Calculated properties

Within LAK with a full core hole on r²SCAN geometries, an O atom (neighbours Ga at 1.92 Å (which has 4 O), Zn at 1.96 Å (4 O), Zn at 2.07 Å (4 O), Zn at 2.08 Å (4 O); 2.9 Å from the defect) at an O vacancy (charge +2; the missing O was bonded to 2 In and 2 Zn; nearest metals In at 2.4 Å, Zn at 2.4 Å, In at 2.4 Å, Zn at 2.5 Å and Zn at 3.2 Å) in amorphous InGaZnO4 (cooled at 270 K/ps) (remark: such values missed their lab check; a learned potential made the glass) is found to have an O K-edge XAS onset shift vs. the same atom in the defect-free structure of 0.29 eV and a shift in the center of gravity of the O K-edge absorption relative to the same atom without the defect of -0.19 eV.